Task: estimate the r2SCAN+rVV10 result for an isolated slab with 6 metal-atom layers built from bulk ferroelectric Pca21 HfO$_2$ in the (001) orientation (polar axis c, 1×2 cell, with 2 × (OH⁻ added on the positive face and H⁺ added on the negative face), doped with 1 Al for Hf and 1 interstitial H per 52 Å² cell, dopants in the outermost cation layer at the polarization's negative face) (remark: not checked against measurements).
Answer: effective coordination number averaged over Al sites 4.7, mean Al bond distance 1.864 Å, average Bader charge of Al 2.50 e, shortest interatomic distance between Al and H 3.19 Å and mean change in the vectors of bonds distant from the dopant sites 0.01 Å